Calculated properties

According to HSE06 + spin-orbit coupling, p-type carriers in marcasite-type RuAs2 has an absolute Seebeck coefficient S(T = 900 K) at doping level N = 1e+18 cm⁻³ of 596 uV/K, an absolute Seebeck coefficient S(T = 900 K) at doping level N = 1e+19 cm⁻³ of 525 uV/K, an absolute Seebeck coefficient S(T = 900 K) at doping level N = 1e+20 cm⁻³ of 335 uV/K and an absolute Seebeck coefficient S(T = 900 K) at doping level N = 1e+21 cm⁻³ of 175 uV/K. According to r2SCAN + spin-orbit coupling, holes in LaIrGe3 in I4mm (remark: The undoped crystal's own electrons and holes change the coefficient by 10 μV/K or more up to 10²¹ per cm³ at 300 K, up to 10²¹ at 600 K and up to 10²¹ at 900 K, and the second set's often at heavier doping and lower temperature too. Those values hang on the overlap, and on giving electrons and holes the same relaxation time. HSE06 gives these bands no gap) has an absolute Seebeck coefficient S(T = 900 K) at doping level N = 1e+18 cm⁻³ of 4 uV/K, an absolute Seebeck coefficient S(T = 900 K) at doping level N = 1e+19 cm⁻³ of 4 uV/K, an absolute Seebeck coefficient S(T = 900 K) at doping level N = 1e+20 cm⁻³ of 5 uV/K and an absolute Seebeck coefficient S(T = 900 K) at doping level N = 1e+21 cm⁻³ of 5 uV/K. According to HSE06 + spin-orbit coupling, free carriers (electrons) in ordered Mg0.5Hg0.25Cd0.25Se in No. 121 has an absolute Seebeck coefficient S(T = 900 K) at doping level N = 1e+18 cm⁻³ of -404 uV/K, an absolute Seebeck coefficient S(T = 900 K) at doping level N = 1e+19 cm⁻³ of -214 uV/K and an absolute Seebeck coefficient S(T = 900 K) at doping level N = 1e+20 cm⁻³ of -75 uV/K. At the r2SCAN + spin-orbit coupling level, free carriers (electrons) in VAg3S4 in No. 31 (remark: The undoped crystal's own electrons and holes change the coefficient by 10 μV/K or more up to 10¹⁸ per cm³ at 600 K and up to 10¹⁹ at 900 K, and the second set's often at heavier doping and lower temperature too. Those values, of which some even have their sign reversed, hang on the gap, and on giving electrons and holes the same relaxation time. r2SCAN usually makes a gap too narrow. HSE06 gives these bands a gap of 1.38 eV) shows an absolute Seebeck coefficient S(T = 900 K) at doping level N = 1e+18 cm⁻³ of 172 uV/K, an absolute Seebeck coefficient S(T = 900 K) at doping level N = 1e+19 cm⁻³ of -318 uV/K, an absolute Seebeck coefficient S(T = 900 K) at doping level N = 1e+20 cm⁻³ of -391 uV/K and an absolute Seebeck coefficient S(T = 900 K) at doping level N = 1e+21 cm⁻³ of -196 uV/K. According to HSE06 + spin-orbit coupling, free carriers (electrons) in ordered Mg2.5Zn0.5N2 in No. 59 has an absolute Seebeck coefficient S(T = 900 K) at doping level N = 1e+18 cm⁻³ of -432 uV/K, an absolute Seebeck coefficient S(T = 900 K) at doping level N = 1e+19 cm⁻³ of -239 uV/K and an absolute Seebeck coefficient S(T = 900 K) at doping level N = 1e+20 cm⁻³ of -88 uV/K. At the r2SCAN + spin-orbit coupling level, p-type carriers in Lu2SiO5 in No. 14 (remark: The holes are so heavy that they may hop rather than move in bands, which the calculation assumes) shows an absolute Seebeck coefficient S(T = 900 K) at doping level N = 1e+18 cm⁻³ of 820 uV/K, an absolute Seebeck coefficient S(T = 900 K) at doping level N = 1e+19 cm⁻³ of 622 uV/K, an absolute Seebeck coefficient S(T = 900 K) at doping level N = 1e+20 cm⁻³ of 424 uV/K and an absolute Seebeck coefficient S(T = 900 K) at doping level N = 1e+21 cm⁻³ of 225 uV/K. According to r2SCAN + spin-orbit coupling, p-type carriers in ZnAg2SiO4 in No. 7 (remark: The undoped crystal's own electrons and holes change the coefficient by 10 μV/K or more up to 10¹⁹ per cm³ at 900 K, and the second set's often at heavier doping and lower temperature too. Those values, of which some even have their sign reversed, hang on the gap, and on giving electrons and holes the same relaxation time. r2SCAN usually makes a gap too narrow. HSE06 gives these bands a gap of 2.18 eV; The holes are so heavy that they may hop rather than move in bands, which the calculation assumes) has an absolute Seebeck coefficient S(T = 900 K) at doping level N = 1e+18 cm⁻³ of -410 uV/K, an absolute Seebeck coefficient S(T = 900 K) at doping level N = 1e+19 cm⁻³ of 531 uV/K, an absolute Seebeck coefficient S(T = 900 K) at doping level N = 1e+20 cm⁻³ of 457 uV/K and an absolute Seebeck coefficient S(T = 900 K) at doping level N = 1e+21 cm⁻³ of 260 uV/K. According to HSE06 + spin-orbit coupling, electrons in rock-salt RbCl in Fm-3m has an absolute Seebeck coefficient S(T = 900 K) at doping level N = 1e+18 cm⁻³ of -527 uV/K, an absolute Seebeck coefficient S(T = 900 K) at doping level N = 1e+19 cm⁻³ of -331 uV/K and an absolute Seebeck coefficient S(T = 900 K) at doping level N = 1e+20 cm⁻³ of -150 uV/K.